First-principles data

Calculations on an isolated sheet of HfSeTe (space group No. 12) (3 ML) with r²SCAN+D3(BJ) yield an electron affinity of 4.88 eV.
With r2SCAN meta-GGA, we obtain for an isolated sheet of Ga3TeSeS (remark: doubtful) an electron affinity of 3.59 eV.
With r2SCAN meta-GGA, we obtain for a (100)-oriented CsH2I surface (space group No. 59) (10.8-Å-thick slab) an electron affinity of 0.82 eV.
With GGA-PBEsol, we obtain for the (010) surface of BeCd2SeTe2 (space group Imm2) (8.5 Å film) an electron affinity of 3.79 eV.
Calculations on a (100)-oriented AlInO3 surface (space group No. 62) (7.9-Å-thick slab) with TASK yield an electron affinity of 3.54 eV.
With r2SCAN meta-GGA, we obtain for a neutral Se-on-Si antisite (next to 2 Se and 2 Si) in a sheet of Si2Se (24-atom cell) (remark: doubtful) an electron affinity of 4.76 eV.
Calculations on a (100)-oriented CaRb2Cl2I2 surface (space group No. 139) (5.3-Å-thick slab) with r2SCAN meta-GGA yield an electron affinity of 1.28 eV.
Calculations on an isolated sheet of BiAsSe3 with WC yield an electron affinity of 4.85 eV.
Calculations on a (11-20)-oriented SnGeSeTe surface (space group No. 160) (4.2-Å-thick slab) with LAK yield an electron affinity of 3.77 eV.
Calculations on a (100)-oriented Zn2Hg3Te5 surface (space group No. 119) (8.9-Å-thick slab) with HSE06 hybrid DFT yield an electron affinity of 3.85 eV.
Calculations on a (11-20)-oriented SnPbMgSe3 surface (space group No. 156) (10.3-Å-thick slab) with GGA-PBEsol yield an electron affinity of 3.95 eV.
Calculations on a (010)-oriented CuGeSiP3 surface (space group No. 8) (3.7-Å-thick slab) with DFT-LDA yield an electron affinity of 4.59 eV.